r²SCAN predicts that amorphous Co61B26Si13 (remark: a learned potential made the glass) has a density of 7.487 g/cm³, a mean coordination of 11.6, a mean bond length of 2.353 Å and a formation energy of -0.0981 eV/atom.
r2SCAN+rVV10 predicts that amorphous 39.5SnO2-16.3Ga2O3-30.2ZnO-14SiO2 (mol%) (remark: a learned potential made the glass) has a density of 5.444 g/cm³, a Young's modulus of 102 GPa, a mean coordination of the cations of 4.89, a mean bond length of 1.959 Å and a formation energy of -1.94 eV/atom.